Pd8Ga2Ge (Immm)
functional: HSE
theoretical band gap E_g: 0.0 eV

Rb2PdBr2ClI (Amm2)
functional: LAK
remark: doubtful
hole effective mass m_h* harmonically averaged over directions: 2.216 mₑ

Pt5PdTe12 (C2/m), neutral Te vacancy (V_Te) (site 3 of 4), 36-atom cell
functional: HSE06+D3(BJ)
mean density of states in a window of roughly ±0.4 eV centred on E_F: 0.293 states/eV per atom

Co4Fe4Pd3PtNi4 (C2/m)
functional: PET-OMat-S (machine-learned potential)
transverse wave speed c_T in a polycrystalline solid: 2.903 km/s
Debye temperature from elastic wave velocities: 416.0 K

CuGeP2 (I-42d)
functional: optB88-vdW
mean density of states in a window of roughly ±0.2 eV centred on E_F: 0.493 states/eV per atom

L21 TaCo2Al, Y-on-Ta substitution (Y_Ta), 1 in 8
functional: PET-OMat-S (machine-learned potential)
substitution energy E_sub: 0.3 eV

4H-zinc sulfide, Sc-on-Zn substitution (Sc_Zn) (site 2 of 2), 1 in 16
functional: r²SCAN
cell parameter a: 3.834 Å
unit-cell edge length c: 12.55 Å
average distance from the dopant site to its 4 nearest neighbors: 2.476 Å
ΔV/V (per-atom volumes): 2.029 %

U3Pd3Sb4 (I-43d), Si-on-Sb substitution (Si_Sb), 12.5% Si
functional: TASK
remark: doubtful: the moment doesn't fit the electron count, so bands are partly filled on this k-mesh
total spin moment m_s of the cell: 12.4 μB
largest local magnetic moment (spin contribution): 2.235 μB